First-principles data

| formula | symmetry | case | method | remark | binding energy of interstitial I to the vacancy (positive if they attract, without zero-point energy) [eV] | binding energy of interstitial I to the vacancy (positive if they attract, with zero-point energy from r2SCAN) [eV] |
|---|---|---|---|---|---|---|
| W | Im-3m | I trapped at a vacancy, I next to 14 W | PBEsol on rescaled r2SCAN geometries | not checked against measurements; the small cell strains the interstitial, raising its energy | 12.87 | 12.89 |